Computed values

LAK on r2SCAN geometries gives an In atom (bonded to 5 O; 3.57 Å from the defect) at an O vacancy (charge 0; the missing O was bonded to 3 In; nearest metals In at 1.7 Å, In at 1.9 Å, In at 2.0 Å, In at 3.6 Å and Zn at 3.7 Å) in amorphous In-Ga-Zn oxide (In:Ga:Zn = 3:1:1) (remark: such values missed their lab check, which had only other elements; a learned potential made the glass) a quadrupole coupling C_Q of ¹¹⁵In of -202 MHz.
DFT-r2SCAN gives an In atom (bonded to 5 O and 1 H; to 6 O without the defect; 1.94 Å from the defect) at interstitial H (charge -1; as H on metal; nearest metals In at 1.9 Å, In at 1.9 Å, In at 3.2 Å, In at 3.2 Å and In at 3.5 Å) in amorphous In-Zn oxide (In:Zn = 5:1) (remark: such values missed their lab check, which had only other elements; a learned potential made the glass; usually not the lowest form at this charge; includes a lasting rearrangement of the glass; the sign means little, as η is near 1) a quadrupole coupling C_Q of ¹¹⁵In of 244 MHz and a field-gradient asymmetry η of 0.91.